Simulation summary

1. CdSnAs₂ (cadmium tin arsenide) (space group R-3m, #166): DFT-PBEsol DOS within ~0.2 eV of EF 0.555 states/eV per atom, average Fermi velocity 7.923 10⁵ m/s
2. ZrGa2 (space group Cmmm), (010) surface, 13.0 Å film: DFT-PBE DOS within ~0.2 eV of EF 0.350 states/eV per atom
3. IrMoO₅ (iridium molybdenum oxide) (space group Amm2, #38), (110) surface, 6.8 Å thick film: DFT-PBE DOS within ~0.2 eV of EF 0.338 states/eV per atom
4. MoAlB MAB phase (space group Cmcm), (001) surface, 7.7 Å film: vdW-DF DOS within ~0.2 eV of EF 0.503 states/eV per atom
5. fcc Mg: PBEsol+D3(BJ) DOS within ~0.2 eV of EF 0.480 states/eV per atom, average Fermi velocity 10.86 10⁵ m/s
6. CaMnFeP₂ (calcium manganese iron phosphide) (space group I-4m2, #119), (100) surface, 3.8 Å thick film: DFT-PBEsol (remark: doubtful) DOS within ~0.2 eV of EF 1.255 states/eV per atom
7. purple plague (Al₂Au): DFT (LDA) DOS within ~0.2 eV of EF 0.301 states/eV per atom, average Fermi velocity 11.00 10⁵ m/s
8. tetragonal FeTe (space group P4/nmm, #129), 2D form, 2-layer slab: PBE+D3(BJ) DOS within ~0.2 eV of EF 0.599 states/eV per atom, spin polarisation in the vicinity of the Fermi level 13.24 %, largest single-site spin moment (m_max) 2.058 μ_B